Calculated properties

| crystal | system | functional | remark | effective phonon energy (charge +1, along the +1/0 configuration coordinate) [meV] | relaxation energy (charge 0, from the geometry of charge +1) [eV] | Huang Rhys factor (charge 0, from the geometry of charge +1) | effective phonon energy (charge 0, along the +1/0 configuration coordinate) [meV] | emission width at 0 K (electron capture at charge +1) [eV] |
|---|---|---|---|---|---|---|---|---|
| m-HfO2 | Al(Hf)–H(i) complex, total magnetic moment 1 μB for q = +1 and 0 μB for q = 0 | DFT (r2SCAN) | the same atoms are lower as another defect; one charge would lose its carrier to a band; such values missed their lab check | 23 | 0.95 | 24 | 32 | 0.53 |